Computed values

[rSCAN] cubic RhMn3 (Pm-3m) (remark: doubtful: a missing or small moment may come from starting with too little spin, or none): E_f = 0.38 eV/atom